First-principles data

(010)-oriented PtSeTe surface [C2/m, No. 12], t_film = 9.9 Å by mBEEF -> DOS within ~0.2 eV of EF 0.449 states/eV per atom
AgCu2Sn4 [R-3m, No. 166] by HSE (remark: doubtful) -> DOS within ~0.2 eV of EF 0.362 states/eV per atom
(100)-oriented PdPtGe surface [I-4m2, No. 119], t_film = 6.0 Å by rVV10 -> DOS within ~0.2 eV of EF 0.321 states/eV per atom
W3Ag2 [C2/m, No. 12] by r²SCAN -> DOS within ~0.2 eV of EF 0.591 states/eV per atom
Pd7InSb2 [I4/mmm], (100) surface, 4.0 Å film by GGA-PBEsol -> DOS within ~0.2 eV of EF 0.597 states/eV per atom
(010)-oriented double perovskite MgLa2RhO6 surface, t_film = 11.2 Å by GGA-PBEsol -> DOS within ~0.2 eV of EF 0.500 states/eV per atom, spin polarization near the Fermi level -67.03 %, maximum local spin moment 0.528 μB
MgPd3P [P21/m, No. 11] by r²SCAN -> DOS within ~0.2 eV of EF 0.397 states/eV per atom
(110)-oriented Fe3GaAl2 surface [P4/mmm, No. 123], t_film = 8.1 Å by GGA-PBEsol -> DOS within ~0.2 eV of EF 0.923 states/eV per atom, spin polarization near the Fermi level -55.02 %, maximum local spin moment 2.069 μB
Ca2Rh2Sb [C2/c, No. 15] by HISS -> DOS within ~0.2 eV of EF 0.187 states/eV per atom
NbCu2Zn3 [P4/mmm] by HSE -> DOS within ~0.2 eV of EF 0.300 states/eV per atom
(110)-oriented TaRh5Ga4 surface [P4/mmm, No. 123], t_film = 4.1 Å by r2SCAN+SOC -> DOS within ~0.2 eV of EF 0.460 states/eV per atom
(001)-oriented SrMg4Ag2 surface [P42/mnm, No. 136], t_film = 4.6 Å by r²SCAN (remark: doubtful) -> DOS within ~0.2 eV of EF 0.500 states/eV per atom
(110)-oriented ScZrRuCo surface [P4mm, No. 99], t_film = 6.7 Å by HSE -> DOS within ~0.2 eV of EF 0.475 states/eV per atom, spin polarization near the Fermi level -12.28 %
SnAs [I4mm], (100) surface, 9.9 Å film by r2SCAN+rVV10 -> DOS within ~0.2 eV of EF 0.583 states/eV per atom
Ti3Ru2 [P4/mmm, No. 123] by GGA-PBEsol -> DOS within ~0.2 eV of EF 0.614 states/eV per atom
HfTiNi2Si2 [Pmn21], (100) surface, 3.7 Å film by GGA-PBEsol -> DOS within ~0.2 eV of EF 0.833 states/eV per atom
(001)-oriented NbNi4 surface [Imma, No. 74], t_film = 18.3 Å by HSE12 -> DOS within ~0.2 eV of EF 0.279 states/eV per atom
CoPt [P4/nmm, No. 129] by HSE (remark: doubtful: the cells may be in different spin or electronic states, so their differences needn't come from the stated change) -> DOS within ~0.2 eV of EF 0.659 states/eV per atom, spin polarization near the Fermi level -66.39 %, maximum local spin moment 2.280 μB; vs expt.: CoPt (CuAuI type, P4/mmm): ordered moment 1.6 μB (for Co, ordered)
(010)-oriented Sr3Cu2Ge3 surface [Cmcm, No. 63], t_film = 11.4 Å by r²SCAN -> DOS within ~0.2 eV of EF 0.691 states/eV per atom
CsSnSb [C2/m] by HSE -> DOS within ~0.2 eV of EF 0.067 states/eV per atom
Ti3Ir [Fm-3m, No. 225] by rev-vdW-DF2 -> DOS within ~0.2 eV of EF 1.532 states/eV per atom, mean Fermi velocity ⟨vF⟩ 3.147 10⁵ m/s
(001)-oriented NbIr2 surface [I41/amd, No. 141], t_film = 18.0 Å by LDA (VWN) -> DOS within ~0.2 eV of EF 0.643 states/eV per atom
Nb2IrPd [P4/mmm, No. 123] by r²SCAN -> DOS within ~0.2 eV of EF 0.754 states/eV per atom, mean Fermi velocity ⟨vF⟩ 5.329 10⁵ m/s
La5Ir2Zn5, film, in (100) orientation,, thickness: approx. 12 Å, indexing: ordered cell, substitution: Sc for outermost La by r²SCAN -> DOS within ~0.2 eV of EF 0.852 states/eV per atom